First-principles data

crystal	system	functional	remark	result
a-SiO2 with 4.1 F/nm²	reaction Ru(tmm)(CO)3 → Ru(tmm)(CO)2* + CO (Ru(tmm)(CO)3 = tricarbonyl(trimethylenemethane)ruthenium), slab cell with a surface area of 1.45 nm²	r2SCAN+rVV10	one patch of a glass that a learned potential made; the slab has a lower form	dTS(Ru–O) of the bond formed in the reaction 2.72 angstrom; dTS(Ru–C) of the bond cleaved in the reaction 2.81 angstrom; lower bound on ν_imag of the transition state 102 cm⁻¹; ZPE correction to the transition-state energy, relative to the separated reactants -0.04 eV
amorphous TiO2	one H2 molecule	r2SCAN+rVV10	not checked against measurements; a learned potential made the glass	solution energy at the most stable site (relative to the free gas, negative if bound, median of 5 cells) 0.12 eV; E_sol + ΔZPE (lowest-energy site, free-gas reference, negative if bound, median of 5 cells) 0.25 eV
amorphous Ga-Zn-O with Ga:Zn = 1:1	Zn atom (bonded to 4 O at 1.95 to 2.08 Å) (the lower in coupling of 2 such), quenched structure 2, no defects	LAK on r2SCAN geometries	such values missed their lab check; a learned potential made the glass; the sign means little, as η is near 1	C_Q (e²qQ/h) of ⁶⁷Zn -22.3 MHz
the product complex of the gas-phase reaction HfCl4 + Si(OSiH3)3 → HfCl3 + SiCl(OSiH3)3	doublet; second reactant: a molecular model of an E′ centre, which is a threefold Si with an unpaired electron; surface modeled: silica	r2SCAN-D4//ωB97X-D3(BJ)	not checked against measurements; strong spin-orbit coupling is left out	ΔH(298 K) relative to separated reactants -36.5 kJ mol⁻¹
loss of one H atom from adsorbed 2,4-pentanedionate to give CH3C(O)CHC(CH2)O(a) and H(a) on Rh(211)	acac: acetylacetonate	harmonic transition-state theory on r2SCAN+rVV10//rev-vdW-DF2	the same calculation in rev-vdW-DF2 missed its lab check on barriers; the slab's lower magnetic state isn't used	log10(k1/s⁻¹), forward step, T = 200 °C 8.1; log10(k1/s⁻¹), forward step, T = 300 °C 8.8; log10(k1/s⁻¹), forward step, T = 400 °C 9.3; log10 of the reverse rate constant in s⁻¹ at 300 °C, per site at unit coverages 5.9
bare (110) face of tungsten	reaction [C4H10O3P]H* + Mo(NtBu)2(NMe2)2 → [C4H10O3P]Mo(NtBu)2(NMe2)* + HNMe2 (Mo(NtBu)2(NMe2)2 = bis(tert-butylimido)bis(dimethylamido)molybdenum) at a full inhibitor layer of butylphosphonic acid (bound by BuPO3H2 → PC4H10O3* + ½ H2; 5.4 per nm²), slab cell with a surface area of 1.48 nm²	r2SCAN+rVV10	not checked against measurements; from a constrained structure, not a true saddle	apparent barrier (transition state vs. separated reactants) 4.85 eV; activation energy from the adsorbed state 5.57 eV
calcium- and zirconium-codoped wurtzite Al0.75Sc0.25N, with 4.17% and 4.17% of cation sites occupied, respectively	zero stress, one Al32Sc12Zr2Ca2N48 special quasirandom structure (SQS)	r2SCAN+rVV10	-	mass density ρ 3.470 g/cm³; effective polar optical phonon frequency in the plane normal to c 599 cm⁻¹; effective polar phonon frequency along c 488 cm⁻¹
diamond cubic Si	Sn_Si–C_Si complex, charge 0, C3v symmetry, local vibrational mode: the 2nd highest of 2	r2SCAN	-	ν_harm 555 cm⁻¹; harmonic vibrational frequency (64-site supercell, single k-point) 560 cm⁻¹; ω_harm (¹²C → ¹³C at the defect's C) 539 cm⁻¹